Calculated properties

| Compound | Space group | Case | Method | Remark | Work function Φ [eV] |
|---|---|---|---|---|---|
| CuSe$_2$ | P6$_3$/mmc | (11$\bar{2}$0) surface, 9.5 Å film | r²SCAN | - | 5.28 |
| Ta$_2$Mn | I4/mmm | (001) surface, 4.8 Å film | r2SCAN+rVV10 | - | 4.07 |
| Co2CuAl3 | P4/mmm | (110) surface, 10.0 Å film | r²SCAN | - | 4.88 |
| Mg$_4$ZnIn$_5$ | P4/mmm | (110) surface, 8.9 Å film | r²SCAN | - | 4.02 |
| BaIr$_2$Sn$_2$ | I4/mmm | (100) surface, 6.7 Å film | r²SCAN | - | 3.47 |
| Pt$_2$Sn$_5$ | - | (10-11) film, about 8 Å thick, with Ge for the outermost Sn | SG4 | - | 4.20 |
| Hf$_2$ZnIn | - | (110) film, about 8 Å thick | DFT-LDA | - | 3.80 |
| Sc$_5$GaTe$_4$ | I4/m | (110) surface, 12.9 Å film | r2SCAN+SOC | - | 3.31 |
| MnSb$_2$ | Pa$\bar{3}$ | (001) surface, 12.9 Å film | BEEF-vdW | - | 4.36 |
| Sc$_3$Cu | Immm | (010) surface, 9.5 Å film | vdW-DF2 | - | 3.60 |
| ZrNi$_2$Sn | Fm$\bar{3}$m | (110) surface, 8.8 Å film | r²SCAN | - | 4.06 |
| Ni$_2$CuAl | Pmmm | (110) surface, 8.2 Å film | optPBE-vdW | - | 4.97 |
| La$_3$Si$_2$C$_2$ | I4/mmm | (100) surface, 9.5 Å film | r²SCAN | - | 3.24 |
| Ba$_2$Au$_2$Sn | Immm | (100) surface, 9.5 Å film | r²SCAN | - | 2.71 |
| Heusler MgNi2In | Fm-3m | (110) surface, 8.6 Å film | MGGAC | - | 4.37 |
| Zr$_2$MoCu | P4/mmm | (110) surface, 4.7 Å film | MGGAC | - | 3.99 |
| TiCoNi$_4$Al$_4$ | Cm | (010) surface, 8.1 Å film | HSE | - | 4.79 |
| B$_3$P$_2$As | P3m1 | (11$\bar{2}$0) surface, 4.9 Å film | SCAN+rVV10 | doubtful | 5.87 |
| Cu3In | P63/mmc | (0001) surface, 8.6 Å film | r²SCAN | - | 4.62 |
| CaScZnGa | - | (110) film, about 7 Å thick, with La for the outermost Ca | HSE | - | 3.34 |
| HfPd$_2$Cu | I4/mmm | (100) surface, 9.8 Å film | r²SCAN | - | 4.25 |
| Ca2Mg4Zn | - | (0001) film, about 15 Å thick (on the ordered crystal's own axes), with Cd for the outermost Mg | GGA-PBEsol | - | 3.98 |
| TaWAu | - | (100) film, about 8 Å thick, with Cu for the outermost Au | GGA-PBEsol | - | 4.20 |
| Y$_2$CrMoCSi$_2$ | Cm | (010) surface, 5.6 Å film | r²SCAN | doubtful | 3.78 |
| Sr$_2$PdAg | P4/mmm | (110) surface, 7.9 Å film | HSE | - | 2.67 |
| CoPt3 | - | (111) film, about 11 Å thick, with Fe for the outermost Co | DFT-LDA | - | 5.62 |
| YPd$_2$Ga | Pnma | (100) surface, 10.9 Å film | r2SCAN+SOC | - | 4.34 |
| Y2RuCo | Fm-3m | (110) surface, 14.1 Å film | HSE12s | doubtful: the cells may be in different spin or electronic states, so their differences needn't come from the stated change | 3.27 |
| PdAuSnBi | P3m1 | (11$\bar{2}$0) surface, 4.3 Å film | r²SCAN | - | 4.04 |
| PtCu$_2$Al$_2$ | P3m1 | (11$\bar{2}$0) surface, 8.1 Å film | r²SCAN | - | 4.75 |
| Fe4Co | Fmmm | (001) surface, 9.9 Å film | HSEsol | - | 5.02 |
| GdB2 | - | (11-20) film, about 8 Å thick, with Y for the outermost Gd | HSE | - | 3.01 |